DFT results

[RPBE on rescaled r²SCAN geometries] Mo [No. 229], (100) cleavage with Cu replacing Mo atoms at the fracture plane, 2.52 Cu per nm² or 1 per 4 primitive cells of the plane, neutral cell, cut between atomic planes 1.58 Å apart (remark: the same calculation in r2SCAN missed its lab check; may be of another magnetic state): segregation energy per Cu atom from the bulk to the relaxed fracture surface (negative for an embrittler) = -1.90 eV, relative change in relaxed work of separation with respect to the pure crystal = -12.7 %